First-principles data

We ran binary-encounter-Bethe (BEB) theory on G0W0 levels//ωB97X-D3(BJ) on gaseous MoO2Cl2(AsH3) (name: (arsine)dichlorodioxomolybdenum) (remark: not checked against measurements) and found that its electron-impact ionization rate coefficient (Maxwellian electrons, kT = 2 eV) is 3.2e-16 m³/s, its electron-impact ionization rate coefficient (Maxwellian electrons, kT = 3 eV) is 3.1e-15 m³/s, its electron-impact ionization rate coefficient (Maxwellian electrons, kT = 5 eV) is 2.3e-14 m³/s and its electron-impact ionization rate coefficient (Maxwellian electrons, kT = 10 eV) is 1.3e-13 m³/s. We ran binary-encounter-Bethe (BEB) theory on G0W0 levels//ωB97X-D3(BJ) on gaseous ScCl3(OMe2) (name: trichloro(dimethyl ether)scandium) (remark: not checked against measurements) and found that its electron-impact ionization rate coefficient (Maxwellian electrons, kT = 2 eV) is 4.2e-16 m³/s, its electron-impact ionization rate coefficient (Maxwellian electrons, kT = 3 eV) is 4e-15 m³/s, its electron-impact ionization rate coefficient (Maxwellian electrons, kT = 5 eV) is 2.8e-14 m³/s and its electron-impact ionization rate coefficient (Maxwellian electrons, kT = 10 eV) is 1.5e-13 m³/s. We ran binary-encounter-Bethe (BEB) theory on G0W0 levels//ωB97X-D3(BJ) on gaseous cod (name: 1,5-cyclooctadiene) (remark: not checked against measurements) and found that its electron-impact ionization rate coefficient (Maxwellian electrons, kT = 2 eV) is 5.9e-16 m³/s, its electron-impact ionization rate coefficient (Maxwellian electrons, kT = 3 eV) is 4.6e-15 m³/s, its electron-impact ionization rate coefficient (Maxwellian electrons, kT = 5 eV) is 2.9e-14 m³/s and its electron-impact ionization rate coefficient (Maxwellian electrons, kT = 10 eV) is 1.5e-13 m³/s. When gaseous Zr(O)H (name: hydridooxozirconium) is calculated with binary-encounter-Bethe (BEB) theory on G0W0 levels//ωB97X-D3(BJ) (remark: not checked against measurements), the electron-impact ionization rate coefficient (Maxwellian electrons, kT = 2 eV) is 8e-16 m³/s, the electron-impact ionization rate coefficient (Maxwellian electrons, kT = 3 eV) is 4.2e-15 m³/s, the electron-impact ionization rate coefficient (Maxwellian electrons, kT = 5 eV) is 1.9e-14 m³/s and the electron-impact ionization rate coefficient (Maxwellian electrons, kT = 10 eV) is 7.3e-14 m³/s. When gaseous Co(NH2)(cod) (name: amido(1,5-cyclooctadiene)cobalt) is calculated with binary-encounter-Bethe (BEB) theory on Hartree-Fock orbitals with an ωB97M-V threshold (remark: not checked against measurements), the electron-impact ionization rate coefficient (Maxwellian electrons, kT = 2 eV) is 1.2e-15 m³/s, the electron-impact ionization rate coefficient (Maxwellian electrons, kT = 3 eV) is 6.5e-15 m³/s, the electron-impact ionization rate coefficient (Maxwellian electrons, kT = 5 eV) is 3.4e-14 m³/s and the electron-impact ionization rate coefficient (Maxwellian electrons, kT = 10 eV) is 1.6e-13 m³/s. We ran binary-encounter-Bethe (BEB) theory on G0W0 levels//ωB97X-D3(BJ) on gaseous BF(OH)2 (name: fluorodihydroxyborane) (remark: not checked against measurements) and found that its electron-impact ionization rate coefficient (Maxwellian electrons, kT = 2 eV) is 2.9e-17 m³/s, its electron-impact ionization rate coefficient (Maxwellian electrons, kT = 3 eV) is 4.1e-16 m³/s, its electron-impact ionization rate coefficient (Maxwellian electrons, kT = 5 eV) is 4.1e-15 m³/s and its electron-impact ionization rate coefficient (Maxwellian electrons, kT = 10 eV) is 3e-14 m³/s. We ran binary-encounter-Bethe (BEB) theory on G0W0 levels//ωB97X-D3(BJ) on gaseous RuMeCl3 (name: trichloro(methyl)ruthenium) (remark: not checked against measurements; a ground state's spin is unsure) and found that its electron-impact ionization rate coefficient (Maxwellian electrons, kT = 2 eV) is 4.6e-16 m³/s, its electron-impact ionization rate coefficient (Maxwellian electrons, kT = 3 eV) is 4e-15 m³/s, its electron-impact ionization rate coefficient (Maxwellian electrons, kT = 5 eV) is 2.6e-14 m³/s and its electron-impact ionization rate coefficient (Maxwellian electrons, kT = 10 eV) is 1.4e-13 m³/s. We ran binary-encounter-Bethe (BEB) theory on G0W0 levels//ωB97X-D3(BJ) on gaseous Pt(CO)2 (name: dicarbonylplatinum) (remark: not checked against measurements) and found that its electron-impact ionization rate coefficient (Maxwellian electrons, kT = 2 eV) is 6.6e-16 m³/s, its electron-impact ionization rate coefficient (Maxwellian electrons, kT = 3 eV) is 4.2e-15 m³/s, its electron-impact ionization rate coefficient (Maxwellian electrons, kT = 5 eV) is 2.2e-14 m³/s and its electron-impact ionization rate coefficient (Maxwellian electrons, kT = 10 eV) is 9.9e-14 m³/s.